Calculated properties

Cd3Pt4Al (space group I4/mmm) | GGA-PBEsol | density of states N(E) averaged over approximately EF ± 0.2 eV: 0.248 states/eV per atom | Voigt–Reuss–Hill shear modulus: 62.22 GPa | VRH-averaged elastic modulus E: 167.1 GPa | second-order elastic constant C11: 234.9 GPa | second-order elastic constant C12: 146.4 GPa | second-order elastic constant C13: 146.3 GPa
Co2PtAl3 (space group P4/mmm) | HSE06 | softest optical mode frequency at q = 0 (negative if unstable): 76.86 1/cm
ordered BaS0.25Se0.75 (space group Pmmm) | TASK | direction-averaged hole mass mh (harmonic mean): 0.626 m_0
Cs3PS3 (space group R3m), -0.75% uniaxial strain along [1-100] | BLYP (remark: doubtful: it relaxed to a cell whose proportions differ from the given one's by over 8%) | V/N: 40.2 Å^3/atom
Zr2Nb2CN (space group P2/m) | HSE06 | heat of formation: -0.95 eV/atom
Ga2Al2N3As (space group P3m1), at 10 GPa | r²SCAN | cell length a: 3.233 angstrom | lattice parameter c: 10.99 angstrom | density: 5.183 g/cm³ | average distance from each atom to its closest neighbor: 1.960 angstrom | minimum distance from Al to its nearest neighbors: 1.878 angstrom | maximum distance from Al to its first-shell neighbors: 1.928 angstrom
GaAlNP (space group Cc) | HSE06 | V/N: 14.9 Å^3/atom
SnTiGe2Te2 (space group P4mm) | GGA-PBEsol | V/N: 21.9 Å^3/atom